{"formula": "elementary step CH3C(C)C(C)CH2* + * → CH2C(C)C(C)CH2* + H* on Ru(0001)", "xc": "rev-vdW-DF2", "remark": "this method missed its lab check", "activation barrier from the adsorbed reactant [eV]": 0.90}
{"formula": "the reaction CH2CH* → C2H2* + H* on Mo(321)", "xc": "optB88-vdW//rev-vdW-DF2", "remark": "the same calculation in rev-vdW-DF2 missed its lab check", "activation barrier from the adsorbed reactant [eV]": 0.25}